Si(100)-(2×1), with one H on each dimer atom, etch step (*Si)2(*SiH)SiF + H2O2(g) → (*Si)2SiF(OH) + *SiH(OH) (H2O2 breaking the Si-Si dimer bond), 1.18 nm² cell | RPBE//r²SCAN+rVV10 (remark: r2SCAN+rVV10 missed its lab check on barriers; a higher saddle may lie on the way; a lower path may exist; a structure isn't fully relaxed; other bonds change too) | E_a from an intermediate: 2.14 eV | energy of the transition state relative to the isolated reactants: 1.30 eV | reverse barrier height referenced to an intermediate: 6.11 eV
dried a-SiO2 with strained, exposed Si sites and 1.4 free OH/nm², reaction Ge2H6 → GeH3* + GeH3* (opening one of the surface's Si-O bonds), surface cell area 1.45 nm² | rev-vdW-DF2//r²SCAN+rVV10 (remark: r2SCAN+rVV10 missed its lab check on barriers; one patch of a glass that a learned potential made; the slab has a lower form) | transition-state energy relative to the adsorbed state: 1.18 eV | apparent barrier (transition state vs. separated reactants): 0.71 eV